Computed values

Compound & Symmetry & Method & Remark & Formation energy per atom [eV atom⁻¹] \\
\hline
Y₃CoAl₃Si₂ (yttrium cobalt aluminum silicide) & P6̄2m, no. 189 & SevenNet-0 (machine-learned potential) & - & -0.69 \\
Cd₃Hg₂S₄Se & R3m, no. 160 & PBEsol & - & -0.46 \\
Cs2SrPbCl6 & Fm-3m & r2SCAN & - & -2.17 \\
FrRuF₆ (francium ruthenium fluoride) & R3̄, no. 148 & HSE06 & doubtful: two programs disagree under PBEsol & -2.27 \\
C₂GePTa₄ & P6̄m2, no. 187 & PET-OMAD-S (machine-learned potential) & - & -0.71 \\
Mg₂AuSn intermetallic & P4/mmm, no. 123 & PET-MAD-S 1.6 (machine-learned potential) & - & -0.37 \\
K₂CaSn₂S₄ (potassium calcium tin sulfide) & C2/m, no. 12 & AM05 & - & -1.17 \\
InY₄Zn₂Al intermetallic & R3̄m, no. 166 & LDA & doubtful: it includes the strain energy of another functional's geometry & -0.43 \\
Cd5HgTe6 & P31m & r2SCAN & - & -0.50 \\
BiGaO₆S & P312, no. 149 & MACE-MPA-0 (machine-learned potential) & - & -1.33 \\
BaCaZnSn intermetallic & F4̄3m, no. 216 & r2SCAN & - & -0.50 \\
Ag₃Ga₂InPd₃Pt₃ & Cmm2, no. 35 & optB88-vdW & doubtful: it includes the strain energy of another functional's geometry & -0.31 \\
infinite-layer CuO₂Sr & P4/mmm, no. 123 & HSE06 & doubtful: it includes the strain energy of another functional's geometry & -1.66 \\
Pd₅AlGe (palladium aluminum germanide) & P4/mmm, no. 123 & PBEsol & - & -0.61 \\
KCuF₂ (potassium copper fluoride) & R3̄m, no. 166 & LDA & doubtful: it includes the strain energy of another functional's geometry & -1.94 \\
Ag3BiTe4 & C2/m & LAK & doubtful: it includes the strain energy of another functional's geometry & -0.02 \\